Calculated properties

We ran r2SCAN+rVV10//rev-vdW-DF2 on atomic hydrogen on the aluminum/scandium-terminated Al3Sc(111) surface precovered with bromine at 8.6 atoms/nm² (1.16 nm² cell) (remark: the same calculation in rev-vdW-DF2 missed its lab check on clean surfaces) and found that its energy of formation from H2(g) is -0.35 eV and its change in E_ads with respect to the pristine surface (positive = less strongly bound) is 0.15 eV.

When RhCl(CO)/Rh(100) is calculated with r2SCAN+rVV10//rev-vdW-DF2 (remark: the same calculation in rev-vdW-DF2 missed its lab check), the E_f [Rh(s)/CH4(g)/H2O(g)/HCl(g)/H2(g) references] is -0.02 eV.

When Ni(CH3C(O)CHC(CH2)O) adsorbed on Al-terminated Ni2Al3(10-11) is calculated with r2SCAN+rVV10//rev-vdW-DF2 (remark: the same calculation in rev-vdW-DF2 missed its lab check), the formation energy relative to Ni(s), CH4(g), H2O(g) and H2(g) is 3.11 eV.

When RhCl adsorbed on Si-terminated MnP-structured RhSi(011) (b < a < c) precovered with 15.2 Si nm⁻² (1.58 nm² cell) is calculated with optB88-vdW//rev-vdW-DF2 (remark: the same calculation in rev-vdW-DF2 missed its lab check on clean surfaces; the surface itself rearranges), the reaction energy of formation from solid rhodium, gaseous HCl and gaseous H2 is -1.80 eV.